reaction Ru(dmpd)2* + O* → Ru(dmpd)* + CH3C(CH2)CHC(CH2)(CH3)O* on Ru(10-15), dmpd: 2,4-dimethylpentadienyl by optB88-vdW//rev-vdW-DF2 (remark: this method puts whole depositions too far uphill) → ΔrE for separately adsorbed species -0.64 eV